| formula | symmetry | theory | result |
|---|---|---|---|
| In3AsSb2 | Imm2 | DFT (PBEsol) | formation enthalpy -0.10 eV atom⁻¹ |
| Rb3AuI2 | I4/mmm, tetragonal | DFT (LDA) | Debye temperature from elastic constants 110.0 K |